First-principles data

When Au2Bi (Fd-3m) is calculated with PBE, the calculated bandgap energy is 0.00 eV. When it is measured, the band gap is 0 eV (a metal, no gap).